| compound | symmetry | system | functional | remark | result |
|---|---|---|---|---|---|
| Rb₂CaHfSe₄ | C2/m | - | PBEsol | - | cell volume per atom 28.3 A^3/atom |
| tin(II) oxide | - | two-dimensional crystal, uniaxial ΔL/L0 = +1.6% along the in-plane direction orthogonal to a shortest lattice vector | RPBE | - | strain energy -0.028 meV/atom; σ2D (uniaxial, tensile positive) -0.014 N/m |
| MoPC | Pmm2 | - | PBEsol | - | N(E) within ~0.2 eV of EF 0.496 states/eV per atom |
| ordered In₀.₅Ga₀.₅S | - | two-dimensional crystal | r2SCAN | doubtful: it includes the strain energy of another functional's geometry | ΔEf -0.72 eV atom⁻¹ |
| Zr₂PtSe₆ | - | two-dimensional crystal, using the HfZr₂Se₆ cell parameters | BLYP | - | conduction band minimum below the vacuum level 4.48 eV |
| ZrSnS4 | P3m1 | +3% shear strain between [1-100] and [0001] | PBE+D3(BJ) | - | mean NN distance 2.564 Å; smallest first-neighbour distance of tin 2.570 Å; distance from tin to the furthest atom in its first coordination sphere 2.580 Å |
| GeSe | P63/mmc | - | rev-vdW-DF2 | - | N(E) within ~0.2 eV of EF 0.144 states/eV per atom; Voigt–Reuss–Hill shear modulus 30.39 GPa; isotropic Young's modulus in the Voigt–Reuss–Hill (VRH) scheme 77.04 GPa; Poisson's ratio νH in the Hill approximation 0.268; polycrystalline P-wave velocity 4.178 km s⁻¹; vt (polycrystal) 2.354 km s⁻¹ |
| Fe₅NiO₈ | R3̄m | biaxial ε∥ = -1.5%, (101̄0) plane | CHGNet 0.3.0 (machine-learned potential) | not the ground state | cell volume per atom 10.9 A^3/atom |
| BiCuSeO | P4/nmm | pressurized to 7.5 GPa | r2SCAN | without LO-TO splitting | highest Γ-point phonon frequency 455 cm^-1 |
| In₂SiGeO₇ | Cm | uniaxial [001] strain of -0.8% | PBE | doubtful | harmonic average of the effective mass of holes over crystal directions 2.352 m_0 |
| Hg2SeTe | P3m1 | +1% uniaxial strain along [11-20] | SevenNet-0 (machine-learned potential) | - | strain energy 0.172 meV/atom; uniaxial stress (tension positive) 0.164 GPa |
| ordered Sn₀.₁₂₅Ge₀.₈₇₅S₀.₂₅Se₀.₇₅ | Pm | biaxial ε∥ = -1.6%, (001) plane | rev-vdW-DF2 | - | distance from tin to the furthest atom in its first coordination sphere 2.772 Å; strain perpendicular to the (001) plane 0.611 % |
| olivine lithium iron(II) arsenate | Pnma | - | LDA | - | magnetic moment 0.57 μB/atom |
| Pb₄Ge₅C | R3m | - | PET-MAD-S 1.6 (machine-learned potential) | - | ΔEf 0.59 eV atom⁻¹ |
| α-hafnium metal | - | - | r2SCAN | without LO-TO splitting | highest Γ-point phonon frequency 94 cm^-1 |
| Ru₂NiSi₆ | Immm | - | SevenNet-l3i5 (machine-learned potential) | - | bulk modulus K 171 GPa |